First-principles data

| compound | system | functional | remark | thermodynamic energy threshold E_thr at 0 K [eV] |
|---|---|---|---|---|
| dissociative electron capture by gaseous SeCl₂ to give SeCl⁻ and atomic chlorine | - | ωB97M-V//ωB97X-D3(BJ) | not checked against measurements | 0.06 |
| gas-phase dissociative electron attachment e⁻ + CH2CHO → CH2=C=O + H⁻ | parent molecule: vinoxy radical | r2SCAN-D4//ωB97X-D3(BJ) | not checked against measurements | 0.91 |
| the gas-phase dissociative ionization e⁻ + Ru(EtCp)(CO) → Ru(EtCp) + CO⁺ + 2 e⁻ | - | r2SCAN-D4//ωB97X-D3(BJ) | not checked against measurements | 16.68 |
| F⁺ fragment ion production via e⁻ + RuH₂F → RuH₂ + F⁺ + 2e⁻ in the gas phase | - | r2SCAN-D4//ωB97X-D3(BJ) | not checked against measurements; a species has a lower, rearranged form | 21.88 |
| the gas-phase ion-pair formation e⁻ + Li(OAc) → Li⁺ + OAc⁻ + e⁻ | - | r2SCAN-D4//ωB97X-D3(BJ) | not checked against measurements | 7.30 |
| gas-phase ion-pair formation e⁻ + Ge(OEt) → Ge⁻ + OEt⁺ (rearranged) + e⁻ | - | ωB97M-V//ωB97X-D3(BJ) | not checked against measurements | 8.73 |
| the gas-phase dissociative electron attachment e⁻ + Mg(iPr)Cl → Mg(iPr)⁻ + Cl | - | r2SCAN-D4//ωB97X-D3(BJ) | not checked against measurements | 3.96 |
| ion-pair production in the gas phase (e + Si(GeH₃)Cl₃ → Si(GeH₃)Cl₂⁺ + Cl⁻ + e) | - | PBE0-D3(BJ)//ωB97X-D3(BJ) | not checked against measurements | 8.27 |
| the gas-phase dissociative ionization e⁻ + RuOBr4 → RuOBr3 + Br⁺ + 2 e⁻ | - | ωB97M-V//ωB97X-D3(BJ) | not checked against measurements | 12.62 |
| the gas-phase dissociative electron attachment e⁻ + OsI → Os⁻ + I | - | B2GP-PLYP-D3(BJ)//ωB97X-D3(BJ) | not checked against measurements | 1.52 |
| the gas-phase dissociative electron attachment e⁻ + InCpMe → InCp + CH3⁻ | - | r2SCAN-D4//ωB97X-D3(BJ) | not checked against measurements | 0.31 |
| F⁺ fragment ion production via e⁻ + NbOF₃ → NbOF₂ + F⁺ + 2e⁻ in the gas phase | - | CCSD(T)//ωB97X-D3(BJ) | not checked against measurements; some of this molecule's thresholds have a large triples correction | 23.54 |
| the gas-phase ion-pair formation e⁻ + SO2(OH) → SO(OH)⁺ + O⁻ + e⁻ | - | PBE0-D3(BJ)//ωB97X-D3(BJ) | not checked against measurements | 11.37 |
| gas-phase dissociative ionization e⁻ + SiF2(OtBu) → SiF2⁺ + OtBu + 2 e⁻ | - | PBE0-D3(BJ)//ωB97X-D3(BJ) | not checked against measurements | 13.57 |
| ion-pair production in the gas phase (e + SO₂Br → SO₂⁺ + Br⁻ + e) | - | CCSD(T)//ωB97X-D3(BJ) | not checked against measurements | 8.94 |
| the gas-phase dissociative electron attachment e⁻ + CF3Cl → CF3 + Cl⁻ | - | CCSD(T)//ωB97X-D3(BJ) | not checked against measurements | 0.16 |
| gas-phase dissociative ionization e⁻ + GaMeBr → GaBr + CH3⁺ + 2 e⁻ | - | r2SCAN-D4//ωB97X-D3(BJ) | not checked against measurements | 11.04 |
| gas-phase ion-pair formation e⁻ + InMe2(NMe2) → InMe(NMe2)⁺ + CH3⁻ + e⁻ | - | PBE0-D3(BJ)//ωB97X-D3(BJ) | not checked against measurements | 8.81 |
| gas-phase ion-pair formation e⁻ + InMe2(O2CH) → InMe2⁺ + O2CH⁻ + e⁻ | - | ωB97M-V//ωB97X-D3(BJ) | not checked against measurements | 7.06 |
| gas-phase dissociative ionization e⁻ + 4-CF3C6H4NH2 → C6H6N (SMILES Nc1cc[c]cc1) + CF3⁺ + 2 e⁻ | parent molecule: 4-(trifluoromethyl)aniline | ωB97M-V//ωB97X-D3(BJ) | - | 13.86 |
| the gas-phase ion-pair formation e⁻ + AsH2(NEt2) → AsH(NEt2)⁺ + H⁻ + e⁻ | - | r2SCAN-D4//ωB97X-D3(BJ) | not checked against measurements | 8.62 |
| I⁺ fragment ion production via e⁻ + RuI(CO)₂ → Ru(CO)₂ + I⁺ + 2e⁻ in the gas phase | - | ωB97M-V//ωB97X-D3(BJ) | not checked against measurements; includes a large, rough spin-orbit shift | 13.13 |
| electron-induced fragmentation of a free SiCl₃(NiPr₂) molecule into SiCl₃ + NiPr₂⁺ + 2e⁻ with the ion in a rearranged structure | - | PBE0-D3(BJ)//ωB97X-D3(BJ) | not checked against measurements | 9.06 |
| gas-phase dissociative electron attachment e⁻ + MoCp2F2 → MoCp2F⁻ + F | - | PBE0-D3(BJ)//ωB97X-D3(BJ) | not checked against measurements | 3.08 |